{"formula": "intermetallic SrIrCuZn", "sg": "No. 160", "case": "uniaxial strain ε = -1.5% along [1-100]", "xc": "r2SCAN meta-GGA", "remark": "without LO-TO splitting", "highest optical phonon frequency at Γ [1/cm]": 251}
{"formula": "hafnium copper germanide Hf2CuGe", "sg": "No. 123", "xc": "HSEsol", "remark": "without LO-TO splitting", "highest optical phonon frequency at Γ [1/cm]": 216}
{"formula": "BaWF6", "sg": "Fm-3m", "xc": "DFT-LDA", "remark": "without LO-TO splitting", "highest optical phonon frequency at Γ [1/cm]": 680}
{"formula": "Li2MgZnAs2", "sg": "P-4m2", "xc": "r2SCAN meta-GGA", "remark": "without LO-TO splitting", "highest optical phonon frequency at Γ [1/cm]": 414}
{"formula": "molybdenum tungsten nitride MoW2N3", "sg": "No. 155", "xc": "PET-MAD-S 1.6 (machine-learned potential)", "remark": "without LO-TO splitting", "highest optical phonon frequency at Γ [1/cm]": 510}
{"formula": "PF5", "sg": "No. 194", "case": "at p = 1 GPa", "xc": "PET-MAD-S 1.6+D3(BJ) (machine-learned potential)", "remark": "without LO-TO splitting", "highest optical phonon frequency at Γ [1/cm]": 999}
{"formula": "magnesium cadmium zinc selenide Mg2CdZnSe4", "sg": "No. 8", "case": "-1.6% (001) biaxial strain", "xc": "GGA-PBEsol", "remark": "without LO-TO splitting", "highest optical phonon frequency at Γ [1/cm]": 304}
{"formula": "Y5Ge2O12", "sg": "No. 12", "xc": "MACE-MPA-0 (machine-learned potential)", "remark": "without LO-TO splitting", "highest optical phonon frequency at Γ [1/cm]": 630}